Compound & Space group & System & Theory & Result \\
\hline
tetragonal NiTi₄ & I4/m & - & EAM (force field) & lowest q = 0 optical phonon frequency ν_opt (minus sign if imaginary) 140.3 cm⁻¹ \\
orthorhombic C₂Cl₄N₃P & Cmcm & - & DFT (LDA) & volume per atom 18 Å³/atom \\
rhombohedral Al₂C₂NZr₅ & R3̄m & - & PET-OMat-S (machine-learned potential) & elastic modulus C44 94.30 GPa; Voigt-Reuss-Hill Poisson ratio ν_VRH 0.221; v_L (polycrystal) 6.776 km s⁻¹; shear sound speed (polycrystalline) 4.057 km s⁻¹; elastic-constant Debye temperature T_D 527.6 K \\
Mg2Hg3ZnS6 & P3m1 & at 2 GPa & r²SCAN0 & computed E_g 2.4 eV \\